DFT results

We ran PBEsol on the L12 UIr3 (111) surface (6.9 Å thick film) and found that its work function is 4.36 eV.

When GeSbTe (Pnna) is calculated with rVV10, the computed smallest direct gap is 0.256 eV.

When a (100) slab of SrMgAg (~9 Å thick, indexed on the ordered crystal's axes, outermost Ag replaced by Cd) is calculated with r2SCAN, the computed band gap is 0.00 eV.

We ran HSE06 on Tl at the Sn position in SnSb2Te4 (R-3m) (on 1 of 4 sublattice sites) (remark: doubtful: it includes the strain energy of another functional's geometry) and found that its substitution energy is 0.18 eV.

We ran LDA on a 2D slab of Pt3S2Te3Se (remark: doubtful) and found that its electron affinity is 4.75 eV.

When Ni3Fe2Cu3 (Cmmm) is calculated with EAM (force field), the bulk modulus is 131 GPa.

When the TaRu2 (001) surface (I41/amd) (18.0 Å thick film) is calculated with PBEsol, the work function is 4.93 eV.

We ran HSE06 on Sn5As4P (I4/mmm) and found that its computed band gap is 0.00 eV.

When Cd substituting for In in Pd9In2Sb (P4/mmm) (1 in 8) is calculated with PBEsol, the density of states within about 0.4 eV of the Fermi level is 0.626 states/eV per atom.

When Si at the Zn position (site 2 of 5) in ZnS (Cm) (on 1 of 15 sublattice sites) is calculated with MS0 (remark: doubtful: it includes the strain energy of another functional's geometry), the substitution energy is 3.39 eV.

When the V2IrC (11-20) surface (R3m) (8.5 Å thick film) is calculated with SevenNet-0 (machine-learned potential), the surface energy is 2.76 J/m².

We ran HSE06 on the Mg5Rh4In (110) surface (P4/mmm) (4.4 Å thick film) and found that its density of states within about 0.2 eV of the Fermi level is 0.526 states/eV per atom.